Simulation summary

Crystal; Symmetry; Theory; Remark; Formation energy [eV/atom]
TiNbPd4; Pmmm, orthorhombic; TM; doubtful: it includes the strain energy of another functional's geometry; -0.50
RuMo3CN; Imm2, orthorhombic; SCAN; doubtful: it includes the strain energy of another functional's geometry; -0.02
WCoIrRh; I-4m2, tetragonal; r2SCAN; -; -0.21
TaAg2Cu3; P4mm; optB88-vdW; -; 0.14